[DD-r2SCAN + one-dimensional multiphonon theory with HSE06 coupling] monoclinic HfO2 (space group P21/c), C on O's site, on the O site with 4 Hf neighbours at a mean 2.20 Å, net spin 1 μB at charge +1 and 0 μB at charge 0, in a metastable form at charge +1 (remark: one charge is never the lowest (negative U); other routes probably dominate; depends on where the coupling is taken; such values missed their lab check badly, and real capture can be far faster): electron-capture cross section of the +1 charge state at room temperature, direct multiphonon process = 4.4e-22 cm²